First-principles data

Formula & Symmetry & Method & Remark & Result \\
\hline
intermetallic MgRh₂Al & Fm3̄m, No. 225 & r²SCAN & - & phonon-limited resistivity at 300 K along the most conductive direction (r2SCAN) 2.83 μΩ-cm; ratio of the largest to the smallest principal resistivity calculated with r2SCAN 1; Ziman resistivity ρe-ph at T = 77 K (r²SCAN) 0.36 μΩ-cm; r2SCAN phonon-limited TCR at 300 K 0.38 % per K; electron transport lifetime τtr at 300 K (Drude model, r2SCAN) 43.9 fs; intraband plasma energy at the r2SCAN level 6.28 eV \\
SrCaCu₄As₄ (strontium calcium copper arsenide) & P4mm, No. 99 & r²SCAN, for the best-conducting or the mean polarisation & above a zero of ε1 at 1.98 eV that is too damped to count & lowest plasmon energy for the electric field along the most conductive direction or averaged over directions 15.06 eV \\
SrCaAuSb (strontium calcium gold antimonide) & F4̄3m, No. 216 & r²SCAN & - & mass per unit volume 6.50 g/cm³; formation energy with respect to competing phases 50 meV per atom; crystal binding energy relative to isolated atoms 3.49 eV per atom \\
TlScTe₃ (thallium scandium telluride) & P2₁/c, No. 14 & r²SCAN & - & magnetic moment 0.0 μB per atom \\